| crystal | symmetry | theory | V/N [Å^3/atom] |
|---|---|---|---|
| Ga₂AlAsP₂ | C222₁ | GFN1-xTB (tight binding) | 22.3 |
| Mg₄GaSn | P4/mmm | DFT (LDA) | 23.0 |